Computed values

According to PBEsol, cesium sodium fluoride (CsNa3F4) (Pm-3m) has a cell volume per atom of 18.1 A^3/atom.